Ga2Al3 (R-3m, #166), neutral vacant Al site (VAl) (next to 6 Al and 6 Ga), calculated in a cell of 65 atoms by DFT (LDA) -> D(E) averaged from about 0.4 eV below to about 0.4 eV above EF 0.381 states/eV per atom
Ta3NbMn2 (P4/mmm, #123), (101)-oriented surface, 11.7 Å slab by DFT (r2SCAN) -> WF 4.02 eV
rock-salt HfC (Fm-3m), Ru substituting for Hf, 1 in 16 by hybrid DFT (HSE06) -> substitutional energy 4.59 eV
Al2VO5 (Cmcm, #63), (001)-oriented surface, 4.8 Å slab by hybrid DFT (HSE06) (remark: doubtful: it includes the strain energy of another functional's geometry) -> surface energy 1.60 J m-2
Mg2InCr3S8 (R-3m, #166), Ag replacing Mg (AgMg), 1-in-4 replacement by hybrid DFT (HSE06) (remark: not the ground state) -> theoretical largest energy gap near the Fermi level 1.421 eV, theoretical energy separation between the highest filled and lowest empty states 0.000 eV, net μ_spin per cell 17 μ_B, highest spin magnetic moment among all atomic sites 3.060 μ_B
Pd8Zn2As (Immm), (001) surface, 19.7 Å film by r²SCAN+SOC -> D(E) averaged from about 0.2 eV below to about 0.2 eV above EF 0.398 states/eV per atom
MgZrRhIn (F-43m, #216) by MS-B86bl (remark: doubtful: it includes the strain energy of another functional's geometry) -> formation energy from the elements -0.52 eV/atom
Fr2HgF2Cl2 (I4/mmm, #139), (100)-oriented surface, 12.4 Å slab by DFT (r2SCAN) -> surface energy 0.22 J m-2
W3MoC4 (Imm2, #44), (100)-oriented surface, 4.3 Å slab by DFT (r2SCAN) -> D(E) averaged from about 0.2 eV below to about 0.2 eV above EF 0.643 states/eV per atom
half-Heusler MgPdSb, (110)-oriented surface, 11.1 Å slab by HISS -> D(E) averaged from about 0.2 eV below to about 0.2 eV above EF 0.288 states/eV per atom
Sc3Ni7P4 (C2/m, #12) by DFT (LDA) -> D(E) averaged from about 0.4 eV below to about 0.4 eV above EF 0.611 states/eV per atom
LiYCu2P2 (P-3m1, #164), (10-10)-oriented surface, 3.4 Å slab by DFT (r2SCAN) -> WF 4.09 eV
Ti3Nb2 (I4/mmm, #139) by DFT (PBEsol) -> formation energy from the elements 0.07 eV/atom
SnZnTe2 (P6_3mc, #186), nanosheet, 1-layer slab by GW (G0W0 from r²SCAN) -> theoretical electronic band gap 2.14 eV
Cs2Sn2Cl5I (Amm2) by hybrid DFT (HSE06) -> theoretical largest energy gap near the Fermi level 2.045 eV, theoretical energy separation between the highest filled and lowest empty states 2.045 eV
Hf3TiN2 (Amm2, #38), neutral vacant N site (VN) (next to 4 Hf and 2 Ti), calculated in a cell of 24 atoms by DFT (r2SCAN) -> average displacement of first-nearest-neighbor atoms away from the defect site 0.041 angstrom, largest host-atom relaxation distance 0.111 angstrom
MgTi2Nb (P4/mmm, #123) by r²SCAN+SOC -> D(E) averaged from about 0.4 eV below to about 0.4 eV above EF 1.238 states/eV per atom
TcCl3 (R-3m), Fe substituting for Tc, 1 in 6 by DFT (LDA) (remark: doubtful: it includes the strain energy of another functional's geometry) -> substitutional energy 2.35 eV
BaNiGe (Pnma, #62), (100)-oriented surface, 5.9 Å slab by optB88-vdW (remark: doubtful: it includes the strain energy of another functional's geometry) -> surface energy 0.71 J m-2
Ti2CuPt2 (Fmm2) by DFT (PBEsol) -> theoretical electronic band gap 0.00 eV
CuCdAlTe3 (Cm, #8), (010)-oriented surface, 4.3 Å slab by DFT (r2SCAN) -> ionisation energy 5.09 eV
FeTaNbO6 (Cm, #8) by DFT (r2SCAN) -> volume 12.4 Å³ per atom
ZrNiAuAl (P-3m1, #164), (10-10)-oriented surface, 3.7 Å slab by DFT (r2SCAN) -> surface energy 2.15 J m-2
La3AlGa3 (Imm2, #44) by SG4 -> formation energy from the elements -0.60 eV/atom
MnNi3Ga, film, in (110) orientation,, slab thickness of about 8 Å, surface indexed in the ordered cell by DFT (LDA) -> magnetic moment 0.73 μ_B/atom
Hf2NbZr3GeSi2 (Amm2, #38) by PET-MAD-S 1.6 (machine-learned potential) (remark: doubtful: the cell and its end members may not have kept one structure) -> enthalpy of mixing ΔH_mix from the P-62m end members Hf3Zr3GeSi2 and Nb3Zr3GeSi2 0.104 meV/atom
CaHfN2 (R-3m, #166), P replacing N (PN), 1-in-14 replacement by DFT (r2SCAN) -> unit-cell parameter a 3.322 angstrom, lattice parameter c 17.00 angstrom, average distance from the dopant site to its 6 nearest neighbors 2.538 angstrom, relative variation of the volume per atom 4.211 %
Ce3UB3C5 (Pmm2, #25) by DFT (r2SCAN) -> volume 12.8 Å³ per atom
Pd2AuZn, film, in (110) orientation,, thickness: approx. 9 Å by hybrid DFT (HSE06) -> WF 4.88 eV
UPt5 (F-43m, #216) by hybrid DFT (HSE06) -> theoretical electronic band gap 0.00 eV; vs expt.: band gap = 0 eV (AuBe5 type, C15b, a metal, no gap)
TiPdP (Pnma, #62), (001)-oriented surface, 14.6 Å slab by hybrid DFT (HSE06) -> D(E) averaged from about 0.2 eV below to about 0.2 eV above EF 0.513 states/eV per atom
TiMnIrSn (F-43m, #216) by hybrid DFT (HSE06) -> theoretical electronic band gap 1.26 eV